{"formula": "GeS", "case": "sheet, -0.75% uniaxial strain along a shortest lattice vector", "xc": "SevenNet-0 (machine-learned potential)", "softest optical mode frequency at q = 0 (negative if unstable) [cm⁻¹]": 58.94}
{"formula": "BiSb6", "sg": "C2/m, #12", "xc": "MACE-MPA-0 (machine-learned potential)", "softest optical mode frequency at q = 0 (negative if unstable) [cm⁻¹]": 26.65}
{"formula": "KMgAs", "sg": "P4/nmm, #129", "case": "-1.5% biaxial strain in the (100) plane", "xc": "DFT (PBE)", "softest optical mode frequency at q = 0 (negative if unstable) [cm⁻¹]": 99.70}
{"formula": "PbSnSbH", "sg": "Amm2, #38", "xc": "DFT-LDA", "softest optical mode frequency at q = 0 (negative if unstable) [cm⁻¹]": -27.45}
{"formula": "TiTaC2", "sg": "P4/mmm, #123", "xc": "DFT (PBE)", "softest optical mode frequency at q = 0 (negative if unstable) [cm⁻¹]": 234.3}
{"formula": "Zn3SSe2", "sg": "I-4m2, #119", "case": "-2% uniaxial strain along [001]", "xc": "DFT (PBEsol)", "softest optical mode frequency at q = 0 (negative if unstable) [cm⁻¹]": 65.60}
{"formula": "ordered Sc0.5Ga0.5N", "sg": "R3m, #160", "xc": "DFT (PBE)", "softest optical mode frequency at q = 0 (negative if unstable) [cm⁻¹]": 126.3, "one-third of the trace of the high-frequency dielectric tensor": 6.711, "long-wavelength index of refraction (isotropic average)": 2.591, "refractive index difference ne − no": -0.081}
{"formula": "GeSi7", "sg": "R3", "xc": "CHGNet 0.3.0 (machine-learned potential)", "softest optical mode frequency at q = 0 (negative if unstable) [cm⁻¹]": 93.13}
{"formula": "InAuSb2", "sg": "P3m1, #156", "xc": "PET-OMat-S (machine-learned potential)", "softest optical mode frequency at q = 0 (negative if unstable) [cm⁻¹]": 38.24}
{"formula": "RbBH8O7", "sg": "P-1, #2", "xc": "MACE-MPA-0+D3(BJ) (machine-learned potential)", "softest optical mode frequency at q = 0 (negative if unstable) [cm⁻¹]": 28.50}
{"formula": "ordered Ta0.5Nb0.5C", "sg": "R-3m, #166", "case": "+3% biaxial strain in the (0001) plane, other dimensions held", "xc": "PET-MAD-S 1.6 (machine-learned potential)", "softest optical mode frequency at q = 0 (negative if unstable) [cm⁻¹]": 75.49}
{"formula": "Si2CO6", "sg": "C2, #5", "xc": "DFT (PBE)", "softest optical mode frequency at q = 0 (negative if unstable) [cm⁻¹]": 125.9}
{"formula": "SnHf3Se8", "sg": "P-4", "xc": "PET-MAD-S 1.6 (machine-learned potential)", "softest optical mode frequency at q = 0 (negative if unstable) [cm⁻¹]": 32.51}
{"formula": "Mg2AlNbS6", "sg": "R3", "xc": "PET-OMat-S (machine-learned potential)", "softest optical mode frequency at q = 0 (negative if unstable) [cm⁻¹]": 101.9}
{"formula": "Sn2ZrTiO6", "sg": "Pmm2, #25", "xc": "r2SCAN meta-GGA", "softest optical mode frequency at q = 0 (negative if unstable) [cm⁻¹]": -70.69}
{"formula": "WMo2", "sg": "P-3m1, #164", "case": "+3.6% biaxial strain in the (0001) plane, other dimensions held", "xc": "PET-OMat-S (machine-learned potential)", "softest optical mode frequency at q = 0 (negative if unstable) [cm⁻¹]": 154.8}
{"formula": "Ag5CuSn2", "sg": "Pm, #6", "xc": "PET-OMat-S (machine-learned potential)", "softest optical mode frequency at q = 0 (negative if unstable) [cm⁻¹]": 51.77}
{"formula": "GeTiO4", "sg": "Cmmm, #65", "xc": "DFT (PBEsol)", "softest optical mode frequency at q = 0 (negative if unstable) [cm⁻¹]": 111.1}
{"formula": "Au3Pd3Sn2", "sg": "Pm, #6", "xc": "PET-OMat-S (machine-learned potential)", "softest optical mode frequency at q = 0 (negative if unstable) [cm⁻¹]": 25.63}
{"formula": "PbSrHfSnO6", "sg": "Pmmm", "case": "at 3 GPa", "xc": "DFT (PBE)", "softest optical mode frequency at q = 0 (negative if unstable) [cm⁻¹]": -153.2}
{"formula": "Bi5AsSe3Te3", "sg": "P3m1, #156", "xc": "SevenNet-0+D3(BJ) (machine-learned potential)", "softest optical mode frequency at q = 0 (negative if unstable) [cm⁻¹]": 15.56}
{"formula": "ordered AlAs0.5Sb0.5", "sg": "R3m, #160", "xc": "DFT (PBE)", "softest optical mode frequency at q = 0 (negative if unstable) [cm⁻¹]": 59.83}
{"formula": "VS2", "sg": "P-3m1", "xc": "PBE+D3(BJ)", "softest optical mode frequency at q = 0 (negative if unstable) [cm⁻¹]": 257.5}
{"formula": "γ''-iron mononitride", "case": "+1.6% uniaxial strain along [110], other dimensions held", "xc": "PET-OMat-S (machine-learned potential)", "softest optical mode frequency at q = 0 (negative if unstable) [cm⁻¹]": 587.9}